Simulation summary

When a C atom (in C6H15NSi; bonded to 3 H and C; one of 3 alike) of reacted SiH3(NiPr2) (split into C6H16NSi (on W) and H (on W)) on bare W(110) slab (coverage 0.88 per nm²) is calculated with PBEsol ΔSCF on r2SCAN+rVV10 geometries (remark: not checked against measurements; other products may be lower; the hole is probably overscreened in this small cell; a charge-transfer final state, so the main line may lie higher), the core-level C 1s binding-energy shift (relative to C bonded to 3 H and C in gaseous SiH3(NiPr2), after adding the adsorbate-free surface's work function) is -0.28 eV.
We ran optB88-vdW//r2SCAN+rVV10 on an inhibitor layer of butylsilane (bound by SiH3(nBu) → SiC4H11* + ½ H2) on bare Cu(111) (1.48 nm² cell) (remark: r2SCAN+rVV10 missed its lab check on layers' densities and losses; a denser layer of further products may form) and found that its saturation coverage (until sites run out or further molecules gain over 0.8 eV less than the first) is 6.1 molecules per nm².
When the reaction Y* + 3 F* + SiH4(g) → Y vacancy + YHF2(g) + SiH3F(g) at a top Y atom (originally bonded to 8 F) on YF3 surface with (010) orientation (1.66 nm² cell) is calculated with RPBE//r2SCAN+rVV10 (remark: r2SCAN+rVV10 missed its lab check on which materials etch), the overall reaction energy per atom removed is 4.82 eV.
We ran r2SCAN+rVV10 on an F atom (in F5H5HfN3W; bonded to W and Hf) of the adsorbed product of the step Hf-N-H* + WF6 → Hf-N-WF5* + HF (earlier: HfCl4 binds at N-H and loses Cl as HCl, then NH3 replaces the grafted group's Cl with NH2, releasing HCl (three times)) on (0001) surface of β-Si3N4 with NH2 and NH coverages of 6.0 and 6.0 nm⁻² (coverage 0.67 per nm²) (remark: the product may have lower forms) and found that its bond length F-W is 2.05 Å, its bond length F-Hf is 2.26 Å and its height above the adsorbate-free surface's top heavy atom is 2.6 Å.
When Ir(Me-amd) adsorbed on Al/Ir-terminated IrAl(110) (Me-amd: N,N'-dimethylacetamidinate) is calculated with rev-vdW-DF2, the net Bader charge on the adsorbate is -0.83 e, the work function change on adsorption (one adsorbate per 1.02 nm²) is -1.41 eV and the highest harmonic wavenumber of the adsorbate is 3049 cm-1.
We ran rev-vdW-DF2 on N/Ti-terminated TiN(100) with adsorbed CHCHCHCHC (remark: this method missed its lab check) and found that its formation energy (against CH4(g) and H2(g)) is 7.67 eV.
When an H atom (of a hydroxyl; nearest O at 0.980 and 2.28 Å; its O has Zn at 2.13 Å (which has 4 O), In at 2.20 Å (6 O), In at 2.20 Å (5 O)) at an O vacancy holding two H (charge +2; as one H on metal and a hydroxyl; the missing O was bonded to 2 In and 1 Ga; nearest metals Ga at 1.9 Å, In at 2.0 Å, In at 2.3 Å, Ga at 3.3 Å and Zn at 3.6 Å) in amorphous InGaZnO4 quenched at 3 K/ps is calculated with LAK on r2SCAN geometries (remark: such values missed their lab check, which had only other elements; a learned potential made the glass), the quadrupole coupling C_Q of ²H is 0.258 MHz and the field-gradient asymmetry η is 0.04.
When the reaction SiF* + H* → HF* + Si* on Si-terminated C54-TiSi2(111) is calculated with harmonic transition-state theory on r2SCAN+rVV10//rev-vdW-DF2 (remark: the same calculation in rev-vdW-DF2 missed its lab check on barriers; the surface itself rearranges; a lower path, on which other bonds change too, may exist), the log10 of the backward rate constant in s⁻¹ (300 °C, per site at unit coverages) is 7.4.